Simulation summary

| compound | functional | remark | electron barrier [eV] | hole barrier [eV] |
|---|---|---|---|---|
| LaMg3(111) (Fm-3m) on top of MgF2(100) (P4_2/mnm), coincidence cell 4 | r2SCAN+rVV10 with HSE06 band edges | this method failed a lab check: a barrier's change between two metals on one substrate | 1.88 | 7.75 |